{"formula": "CdS", "sg": "P63mc", "case": "(10-10) surface, 7.3 Å film", "measured": "CdS (wurtzite, P63mc): electron affinity 4.73 eV", "xc": "GGA-PBEsol", "E_vac − E_CBM [eV]": 4.54}
{"formula": "β-PbO", "sg": "Pbcm", "case": "sheet, 2 layers", "xc": "r²SCAN", "E_vac − E_CBM [eV]": 2.14}